[LDA] Ni7PtSi8 (space group Cm): density of states within about 0.4 eV of the Fermi energy = 0.292 states/eV per atom
[SevenNet-l3i5 (machine-learned potential)] SnCr6P (space group Pm-3): speed of sound (longitudinal, polycrystalline) = 6.997 km/s, speed of sound (shear waves, polycrystal) = 3.277 km/s, Debye temperature from elastic constants = 474.6 K
[MACE-MPA-0 (machine-learned potential)] Ag6TaSb (space group P4/mmm): formation energy = 0.27 eV per atom
[HSE06+D3] C18H12N4 (space group P-1), (001) in-plane biaxial strain of +3%, no out-of-plane cell relaxation: mean distance to the closest neighbouring atom = 1.141 angstrom, shortest center-to-vertex distance in the H coordination polyhedron = 1.083 angstrom, d_max from H to its first coordination shell = 1.095 angstrom
[HSE06] GeSe2 (space group I-42d), +2.4% biaxial strain in the (001) plane, other dimensions held: computed lowest direct bandgap = 2.803 eV, orientationally averaged effective hole mass (harmonic average) = 0.560 mₑ, E_strain = 3.276 meV/atom, mean biaxial stress (tension positive) = 0.723 GPa; vs observed: unstrained GeSe2 (P21/c): band gap = 2.5 eV (crystalline)
[LAK] TiFe3PtNi (space group Amm2) (remark: doubtful): magnetic moment per atom = 1.24 Bohr magnetons per atom
[B3PW91] SnAg2SSe2 (space group Cmc2_1), sheared by +1.12% between the [010] and [100] axes: computed band-gap energy = 1.25 eV
[r²SCAN] Ir2Ta (space group Fd-3m): Poisson's ratio (Voigt–Reuss–Hill average) = 0.313, speed of sound (longitudinal, polycrystalline) = 5.035 km/s, speed of sound (shear waves, polycrystal) = 2.626 km/s, Debye temperature from elastic constants = 348.3 K
[LC-ωPBE] CdGdAsO (space group P4/nmm): computed band-gap energy = 5.96 eV
[MACE-MPA-0 (machine-learned potential)] CuMnS2 (space group P63/mmc): formation energy = -0.41 eV per atom
[QSGW] TiSiO4 (space group I4_1/a), uniaxially strained by +4.5% along [110], zero transverse strain: computed band-gap energy = 4.85 eV
[PET-OMat-S (machine-learned potential)] LiNi2AgSc4 (space group R-3m): formation energy = -0.27 eV per atom
[PBEsol] AgSeO2F (space group P2_1/m), same cell size and shape as NaSeO2F (remark: doubtful): orientationally averaged effective hole mass (harmonic average) = 4.454 mₑ
[r²SCAN] NbS (space group P-6m2): cell parameter a = 3.301 angstrom, c-axis lattice parameter = 3.313 angstrom, calculated density = 6.639 g/cm^3, mean distance to the closest neighbouring atom = 2.525 angstrom, shortest center-to-vertex distance in the S coordination polyhedron = 2.525 angstrom, d_max from S to its first coordination shell = 2.525 angstrom; vs observed: a = 3.32, c = 3.23 Å (WC type, S-poor, in equilibrium with Nb, X-ray powder diffraction)
[PBEsol] Ag3AsO3 (space group R3c): atomic volume = 13.8 Å^3/atom
[MACE-MPA-0 (machine-learned potential)] Nb4B2GeSe (space group P-6m2): lowest zone-center optical phonon frequency (negative if imaginary) = 76.95 cm^-1
[MACE-MPA-0 (machine-learned potential)] AlPt4Ti5 (space group P4/mmm): atomic volume = 15.9 Å^3/atom
[PBEsol] YLuIn2Al4 (space group P4/mmm): atomic volume = 20.0 Å^3/atom
[PBEsol] Ca2Ag7AuP4 (space group Pm), +2.4% biaxial strain in the (001) plane, other dimensions held: density of states within about 0.4 eV of the Fermi energy = 0.178 states/eV per atom, E_strain = 12.72 meV/atom, mean biaxial stress (tension positive) = 4.548 GPa
[SCAN] GeTiO3 (space group P4mm), 16 GPa: computed lowest direct bandgap = 2.657 eV
[PBEsol+D3(BJ)] CaLi4P2 (space group R-3m): computed band-gap energy = 0.97 eV
[PBEsol] AlFe7 (space group I4/mmm), biaxially strained by +3.6% in the (001) plane: (001) out-of-plane strain = -3.656 %
[PBEsol] Ni5Mo (space group Cmmm): atomic volume = 11.1 Å^3/atom
[MACE-MPA-0 (machine-learned potential)] TiSiC2 (space group P6_3mc), +1.5% [11-20] uniaxial strain: E_strain = 1.314 meV/atom, axial stress under uniaxial loading (tensile positive) = 2.365 GPa